HSE06+BSE run on RbK2NaBr4 (P2/m), +3% biaxial strain in the (001) plane finished: real part of the complex refractive index at 589 nm with excitonic effects = 1.823
G0W0+BSE run on wurtzite beryllium selenide (P6₃mc, no. 186), strained +3% in shear between [11̄00] and [112̄0] finished: real part of the complex refractive index at 589 nm with excitonic effects = 2.581